Relaxed structures from a DFT study of Be on Al's site next to Si on Al's site in AlN (P63mc)

They can include metastable forms, forms that only their symmetry keeps from distorting, and reference structures, such as a clean host or a free molecule. Many lattices were held, and may come from another functional. Learned potentials proposed many of the starting structures, and made any amorphous part.

A supercell with the defect (78 Al, 1 Be, 80 N and 1 Si atoms, charge +1, net moment 1 μB), relaxed in HSE06:
160
Lattice="-12.4285 0 0 6.2142 -5.3817 9.9579 -1.5536 13.4542 0" pbc="T T T"
Al -12.41 1.756 -0.001
Al -6.217 1.793 0.003
Al -3.106 1.791 0.002
Al -10.876 4.477 0.002
Al -4.659 4.485 0
Al -1.548 4.475 0
Al -12.428 7.174 0.001
Al -3.101 7.179 -0.001
Al -7.775 9.871 -0.001
Al -4.661 9.868 0.002
N -7.764 -0.898 1.897
N -4.657 -0.897 1.897
N -1.542 -0.905 1.877
N -9.321 1.796 1.902
N -6.214 1.793 1.905
N -3.102 1.789 1.902
N 0 1.795 1.899
N -10.875 4.485 1.907
N -7.767 4.481 1.898
N -4.659 4.484 1.904
N -1.554 4.486 1.901
N -9.325 7.175 1.898
N -6.211 7.176 1.899
N -3.105 7.178 1.9
N -0.001 7.18 1.903
N -10.871 9.864 1.9
N -7.768 9.865 1.903
N -4.66 9.866 1.9
N -1.553 9.879 1.877
N -10.874 -0.898 2.148
Al -7.767 0.896 2.49
Al -4.659 0.897 2.489
Al -1.55 0.894 2.488
Al -10.874 0.956 2.508
Al -9.318 3.592 2.486
Al -6.213 3.588 2.487
Al -3.105 3.586 2.488
Al -0.004 3.592 2.487
Al -10.876 6.28 2.488
Al -7.768 6.278 2.463
Al -4.659 6.279 2.485
Al -1.554 6.279 2.489
Al -9.318 8.963 2.485
Al -6.214 8.969 2.486
Al -3.107 8.968 2.481
Al 0 8.973 2.486
Al -10.822 11.632 2.505
Al -1.602 11.633 2.519
Al -7.761 11.662 2.484
Al -4.662 11.661 2.482
N -9.315 -1.799 4.403
N -6.213 -1.795 4.388
N -3.105 -1.795 4.386
N -0.004 -1.796 4.407
N -7.768 0.897 4.392
N -4.662 0.898 4.392
N -1.553 0.892 4.389
N 1.556 0.904 4.406
N -9.315 3.593 4.399
N -6.22 3.594 4.399
N -3.108 3.588 4.391
N -0.001 3.587 4.39
N -7.768 6.279 4.366
N -4.666 6.283 4.396
N -1.555 6.281 4.393
N 1.559 6.282 4.4
N -9.32 8.961 4.398
N -6.215 8.963 4.395
N -3.104 8.972 4.385
N -0.003 8.971 4.387
Al -6.227 7.168 4.947
Al -7.759 -0.894 4.986
Al -4.66 -0.897 4.978
Al -1.562 -0.895 4.993
Al 1.557 -0.897 4.986
Al -9.312 1.798 4.985
Al -6.214 1.795 4.976
Al -3.108 1.793 4.979
Al -0.008 1.795 4.987
Al -7.767 4.5 4.953
Al -4.657 4.484 4.975
Al -1.555 4.485 4.979
Al 1.55 4.482 4.976
Al -9.309 7.166 4.953
Al -3.109 7.178 4.976
Al -0.001 7.176 4.977
Al -7.766 9.869 4.974
Al -4.66 9.864 4.974
Al -1.554 9.858 4.99
Al 1.552 9.857 4.982
N -6.213 -3.592 6.877
N -3.122 -3.61 6.879
N 0 -3.594 6.885
N 3.118 -3.61 6.881
N -7.765 -0.898 6.884
N -4.663 -0.898 6.879
N -1.559 -0.905 6.889
N 1.559 -0.899 6.883
N -6.224 1.812 6.879
N -3.109 1.795 6.881
N -0.001 1.791 6.885
N 3.119 1.814 6.885
N -4.663 4.488 6.877
N -1.555 4.487 6.879
N 1.553 4.484 6.878
N -7.768 4.595 6.903
N -9.227 7.118 6.904
N -6.311 7.118 6.894
N -3.128 7.174 6.88
N 0.015 7.174 6.881
Al -6.212 -1.794 7.475
Al -3.115 -1.804 7.474
Al 0.001 -1.795 7.475
Al 3.112 -1.8 7.472
Al -7.765 0.897 7.475
Al -4.664 0.899 7.468
Al -1.558 0.894 7.475
Al 1.558 0.9 7.471
Al -6.2 3.596 7.475
Al -3.106 3.589 7.471
Al -0.006 3.587 7.47
Al 3.095 3.6 7.479
Si -7.767 6.279 7.472
Al -4.665 6.264 7.478
Al -1.558 6.28 7.47
Al 1.553 6.262 7.476
Al -6.23 8.972 7.479
Al -3.11 8.969 7.476
Al 0 8.967 7.477
Al 3.122 8.975 7.476
N -7.717 6.309 9.244
N -4.665 -4.576 9.377
N -1.555 -4.484 9.371
N 1.554 -4.485 9.372
N 4.662 -4.49 9.363
N -6.208 -1.817 9.373
N -3.117 -1.819 9.373
N 0.001 -1.794 9.372
N 3.109 -1.798 9.37
N -4.665 0.893 9.369
N -1.56 0.896 9.375
N 1.559 0.902 9.37
N 4.664 0.893 9.372
N -6.217 3.59 9.363
N -3.123 3.605 9.371
N -0.002 3.593 9.37
N 3.12 3.606 9.368
N -4.74 6.32 9.376
N -1.571 6.285 9.369
N 1.568 6.282 9.366
Be -6.195 7.186 9.518
Al 4.681 4.506 9.938
Al 3.132 7.182 9.938
Al -3.126 -3.629 9.955
Al -1.561 -0.908 9.953
Al -3.116 1.801 9.953
Al -0.001 1.794 9.954
Al -4.682 4.518 9.955
Al -3.148 7.18 9.952
Al -0.005 7.176 9.955
